DFT results

According to rev-vdW-DF2, a WSe$_2$ multilayer of 6 layers in AbA CaC AbA CaC AbA BcB order (sites labeled bottom to top, uppercase for anions and lowercase for cations) (remark: not checked against measurements) has a ΔV (electrostatic potential averaged over atomic sites, layer 2 − layer 1, counted from the bottom) of 61.0 mV, a ΔV (electrostatic potential averaged over atomic sites, layer 3 − layer 2, counted from the bottom) of -50.3 mV, a ΔV (electrostatic potential averaged over atomic sites, layer 4 − layer 3, counted from the bottom) of 50.3 mV, a ΔV (electrostatic potential averaged over atomic sites, layer 5 − layer 4, counted from the bottom) of -52.4 mV and a ΔV (electrostatic potential averaged over atomic sites, layer 6 − layer 5, counted from the bottom) of -62.3 mV.

According to rev-vdW-DF2, a 6L MoS$_2$ stack with AbA BcB AbA CaC BcB CaC stacking (sites labeled bottom to top, uppercase for anions and lowercase for cations) (remark: not checked against measurements) has a ΔV (electrostatic potential averaged over atomic sites, layer 2 − layer 1, counted from the bottom) of -51.4 mV, a ΔV (electrostatic potential averaged over atomic sites, layer 3 − layer 2, counted from the bottom) of 61.8 mV, a ΔV (electrostatic potential averaged over atomic sites, layer 4 − layer 3, counted from the bottom) of 63.4 mV, a ΔV (electrostatic potential averaged over atomic sites, layer 5 − layer 4, counted from the bottom) of 62.1 mV and a ΔV (electrostatic potential averaged over atomic sites, layer 6 − layer 5, counted from the bottom) of -70.5 mV.